Calculated properties

BaSrMo2O6 (Fm-3m), (221) surface; r2SCAN; work function φ 3.47 eV
baddeleyite-type niobium oxynitride; r2SCAN+rVV10; magnetization M 0.00 Bohr magnetons per atom